{"formula": "In4GeTe5", "sg": "I4/m", "case": "(101) surface", "xc": "r²SCAN+rVV10", "work function [eV]": 4.35}